First-principles data

Within DFT-r2SCAN, NiAs-type CrSb [P63/mmc] (started as P63/mmc) is found to have a magnetic moment of 1.54 μ_B/atom.

Within GFN1-xTB (tight binding), Si5C3Ge2 [Imm2] (+1% uniaxial strain along [001]) (remark: doubtful: it relaxed to a cell whose proportions differ from the given one's by over 8%) is found to have a calculated energy gap of 0.00 eV.